DFT results

Crystal & Space group & Case & Theory & Remark & Result \\
\hline
boron interstitial in the subsurface region of Rh(110) & - & B: 1.6 at./nm², strongest-binding site ≤ 2.15 Å deep & r2SCAN+rVV10 on rescaled rev-vdW-DF2 geometries & the same calculation in rev-vdW-DF2 missed its lab check on pure metals; a host atom moved far off its site & boron absorption energy (gas reference: BH$_3$ minus 3/2 H$_2$, negative for exothermic uptake) -1.38 eV; E − E(B on surface) 0.53 eV \\
wurtzite GaN & - & lithium–zinc complex ($\mathrm{Li_{Ga}}$–$\mathrm{Zn_{Ga}}$), net magnetization 2 μB (q = +1), 1 μB (q = 0) & HSE06 & from an extrapolated curve; such barriers missed their lab check, and real ones can be far lower & nonradiative electron capture barrier in the Marcus approximation, charge state +1 before capture 0.73 eV; E$_b$,p (classical, CC diagram, q = 0 before capture) 0.03 eV; Marcus barrier for hole capture in charge state 0 0.03 eV \\
Si(100)-(2×1), with one OH and one H on each dimer, and every OH on the same side of the row & - & band of the bend of OH bonded to Si (one mode per cell) at the reacting site after the step O-H* + Hf(NEtMe)4 → O-Hf(NEtMe)3* + HNEtMe, 1.2 nm² cell & PBEsol & the product may have lower forms & harm. freq. 1069 cm-1 \\
monoclinic Ga$_2$O$_3$ & - & beryllium–silicon complex ($\mathrm{Be_{Ga}}$–$\mathrm{Si_{Ga}}$), charge +1, spin 1/2, on the Ga site with 4 O at a mean 1.84 Å and the Ga site with 4 O at a mean 1.84 Å, about Cs symmetry, nucleus: Ga with 6 O at 1.90 to 2.06 Å, 2.06 Å from the atom with the most spin, mean of 2 alike & r2SCAN on HSE06 geometries & the isotropic part lacks core polarization; in a test radical the isotropic part was over 25% off the all-electron value & isotropic hf interaction constant a of ⁶⁹Ga -58.4 MHz; b(⁶⁹Ga) (axial hf term, A∥ = a + 2b) -1.14 MHz \\
Ni on W's site beside a vacancy of Se in free-standing monolayer 2H-WSe2 & - & - & rev-vdW-DF2 & - & most stable charge state for E$_F$ at midgap 0.00 e \\
4H-SiC & P63mc & F on C's site next to Mg on Si's site, 4H polytype, charge 0, spin 1/2, on the hexagonal site of C and the quasi-cubic site of Si, about C1 symmetry, nucleus: Si with 3 C at 1.85 to 1.86 Å, with the most spin & HSE06 & this charge is never the stable one; the isotropic part lacks core polarization & weakest principal silicon-29 hyperfine coupling -253 MHz; median-magnitude eigenvalue of A(²⁹Si) -254 MHz; ²⁹Si HF tensor principal value A$_{ii}$ (largest in magnitude) -437 MHz \\
AlN(10-10) with coadsorbed OH (one on each surface Al) and H (one on each surface N) & - & etch step *Al + *OH + HI(g) → *Al-I + H2O(g) (HI turning OH into H2O), 0.93 nm² surface cell & HSE06-D3(BJ)//r2SCAN+rVV10 & the surface is metastable, as it has a lower form & calculated HOMO–LUMO gap of the thin slab before the step, including surface states 5.85 eV; position of the slab's highest filled level prior to reaction, with the vacuum level set to zero -7.55 eV; energy of the lowest unoccupied state of the initial slab, referenced to vacuum -1.69 eV; calculated gap between the highest occupied and lowest unoccupied levels of the thin slab, surface states included, after the step and loss of any gaseous product 5.32 eV; highest occupied orbital energy ε$_{HOMO}$ of the slab relative to E$_{vac}$ (post-step, any volatile product removed) -7.36 eV; vacuum-referenced energy of the slab's lowest unoccupied state after reaction and desorption of any volatile product -2.03 eV \\
Mo & Im-3m & Si-O pair (Si on Mo's site and interstitial O), 108-site supercell & r²SCAN & not checked against measurements; the interaction reaches far, so further shells and periodic images may matter; only an order of magnitude, with no vibrational entropy & base-10 logarithm of the mass-action constant for pair formation at 100 °C (dilute solution, concentrations per host atom) 12.1; base-10 logarithm of the mass-action constant for pair formation at 400 °C (dilute solution, concentrations per host atom) 6.8 \\
the aqueous cleavage of the Si-Si bond of Si(OH)2-Si on an edge of a ten-atom cage cut from silicon and capped with H, as on a (100) face (a cluster model of silicon) by F⁻ with NH4⁺ & - & 3 further explicit waters, etchant at 1 mol/L, its parts already together, associative path & r2SCAN-D4/SMD//B3LYP-D4 & this method missed its lab check & product-complex free energy at 25 °C, referenced to the free reactants -65.0 kJ mol⁻¹ \\
a-InZnO (In:Zn = 1:1) & - & O atom (bonded to 3 In and 1 Zn at 1.97 to 2.28 Å), defect-free, melt-quenched sample 6 & LAK on r2SCAN geometries & such values missed their lab check; a learned potential made the glass & ¹⁷O C_Q -2.69 MHz \\
polar orthorhombic (Pca21) HfO2 with La on 12.5% of the cation sites and compensating vacancies on 3.12% of the O sites, with the dopants filling adjacent cation planes in turn, normal to the polar phase's b axis & - & stress-free, Hf28La4O62 cell & HSE06 & not checked against measurements & unit-cell dimension a 5.288 Å; b-axis lattice constant 5.125 Å; c 5.140 Å \\
reaction Ru(dmpd)2* + O* → Ru(dmpd)* + CH3C(CH2)CHC(CH2)(CH3)O* on Ru(10-15) precovered with 5.9 O per nm² & - & 1.69 nm² cell, dmpd: 2,4-dimethylpentadienyl & RPBE//rev-vdW-DF2 & the layer rearranges into a higher form than its reference, and a lower one may exist; the search may have missed a lower arrangement of the layer; DFT didn't follow the whole path & activation barrier from reactants adsorbed at infinite separation 0.87 eV \\